{"compound": "pentatitanium trisilicide", "space_group": "P6₃/mcm, no. 193", "system": "single additional Ge atom, on a Si site, having kicked out the Si atom", "method": "r2SCAN", "μ(Ge) [μB]": 0, "Ω_rel [Å³]": 14.6, "minimum Ge-Ti distance [Å]": 2.61, "minimum Ge-Si distance [Å]": 3.01}